DFT results

r2SCAN predicts that GdCoC₂ in Amm2 has a modulus of rigidity (G) of 98 GPa and a Young's modulus of 248 GPa.